Simulation summary

At the DFT-PBEsol level, the (010) surface of CaF4Mg (C2/c, monoclinic) (10.8 Å slab) shows an ionization potential (IP) of 9.07 eV. At the optPBE-vdW level, the (010) surface of CuGaZn3 (Cmcm, orthorhombic) (11.5 Å slab) (remark: doubtful) shows an average DOS within approximately ±0.2 eV of the Fermi level of 0.339 states/eV per atom. At the EAM (force field) level, MoTa3 (P2_1/m, monoclinic) shows a V/N of 17.4 Å3/atom. At the DFT-HSE06 level, the (101) surface of Ca2LaAu2 (P4/mbm) (7.6 Å film) shows a theoretical band gap of 0.00 eV. At the HSE12s level, a (110) film of RuTa4W (~9 Å thick, outermost Ru replaced by Fe) shows an average DOS within approximately ±0.2 eV of the Fermi level of 0.514 states/eV per atom. According to DFT-r2SCAN, Ag substituting for Cu in CaCuPtO4 (Imma) (1 in 4) (remark: doubtful: the moment doesn't fit the electron count, so bands are partly filled on this k-mesh) has a 589 nm reflectivity of 20.59 %, a RI at 589 nm of 2.614, a 589 nm extinction coefficient of 0.325, a RI at 193 nm of 2.203 and a 193 nm extinction coefficient of 1.264. At the DD-r2SCANH level, a neutral gallium antisite on the aluminum site (site 2 of 4) in ordered Ga0.375Al0.625As (Pmm2, orthorhombic) (cell size N_atoms = 64) shows a theoretical largest gap near EF of 2.233 eV and a theoretical energy gap between occupied and unoccupied states of 2.233 eV. According to r2SCAN+SOC, the (101) surface of Nb5Ir4Pd (P4/mmm) (11.2 Å film) has an average DOS within approximately ±0.2 eV of the Fermi level of 0.796 states/eV per atom. According to DFT-PBEsol, a neutral missing magnesium atom in CuMg2Sc2 (I4/mmm, tetragonal) (25-atom supercell, referenced to the pure elements) has an E_f of 1.34 eV. According to LAK, AlAs3In2 (Imm2, orthorhombic) (remark: doubtful: it includes the strain energy of another functional's geometry) has a ΔHf of -0.48 eV/atom. According to HISS, a sheet of Bi2Ga2Sb2Te9 (C2/m, monoclinic) (1L) (remark: doubtful: this k-mesh is coarse for a metal) has an electron affinity (EA) of 4.51 eV. According to OFR2, a (001) film of Ni4Au2Sn7 (about 8 Å thick (on the ordered crystal's own axes), with In for the outermost Sn) has an average DOS within approximately ±0.2 eV of the Fermi level of 0.617 states/eV per atom. According to AM05, a neutral missing nickel atom in AuNi4Yb (F-43m, cubic) (cell size N_atoms = 24) (remark: 4f moments left out) has an average DOS within approximately ±0.4 eV of the Fermi level of 1.384 states/eV per atom, a spin polarization ratio near the Fermi energy of -21.54 % and a highest spin moment of any atom of 0.311 μB. According to r2SCAN+SOC, a neutral zirconium antisite on the palladium site in AgPdZr (P6_3/mmc, hexagonal) (36-atom supercell, referenced to the pure elements) (remark: doubtful: it includes the strain energy of another functional's geometry) has an E_f of 2.67 eV. At the PBEsol+U level, Cl3CrF3La (Fmm2, orthorhombic) shows a net spin moment of 0.38 μB/atom. According to DFT-HSE06, the (010) surface of Ag4Ba3Sn2 (C2/m, monoclinic) (4.8 Å slab) has an average DOS within approximately ±0.2 eV of the Fermi level of 0.507 states/eV per atom. At the SevenNet-l3i5 (machine-learned potential) level, P substituting for As (site 4 of 6) in BaAs2 (Pc) (1 in 24) shows a ΔE_sub of -0.09 eV. According to DFT-HSE06, the (110) surface of Fe3Pd5 (P4/mmm, tetragonal) (7.6 Å slab) has a theoretical band gap of 0.00 eV. At the SevenNet-0 (machine-learned potential) level, CoPt5 (P4/mmm, tetragonal) shows an elastic constant C44 of 64.98 GPa, a ν (Hill average) of 0.377, a polycrystalline longitudinal elastic wave velocity vl of 3.893 km/s, a speed of sound (shear waves, polycrystal) of 1.731 km/s and a θD from the mean sound velocity of 235.5 K. At the HISS level, a neutral tin antisite on the platinum site in PdPtSn4 (P4/mmm, tetragonal) (cell size N_atoms = 24) shows an average DOS within approximately ±0.4 eV of the Fermi level of 0.329 states/eV per atom. At the DFT-r2SCAN level, In4AsSb3 (I-42m) shows a lattice constant a of 6.449 Å, a c of 12.88 Å, a ρ of 5.577 g/cm³, a mean nearest-neighbour (NN) spacing of 2.733 Å and a mean bond length at the In site for 4-fold coordination of 2.793 Å. At the DFT-PBEsol level, the (110) surface of AlAsGaN (P222_1, orthorhombic) (10.7 Å slab) shows an average DOS within approximately ±0.2 eV of the Fermi level of 0.153 states/eV per atom. At the DFT-r2SCAN level, CoNi5V2 (I4/mmm, tetragonal) (remark: doubtful) shows a ρ of 8.611 g/cm³, a mean nearest-neighbour (NN) spacing of 2.476 Å, a lattice constant a of 4.951 Å, a c of 7.147 Å, a mean bond length at the Co site for 12-fold coordination of 2.493 Å and a mean bond length at the Ni site for 12-fold coordination of 2.493 Å. According to r2SCAN+D3(BJ)-ATM, a neutral missing silicon atom (site 2 of 5) in ordered MoGe0.75Si1.25 (P4mm, tetragonal) (cell size N_atoms = 48) has an average DOS within approximately ±0.4 eV of the Fermi level of 0.264 states/eV per atom.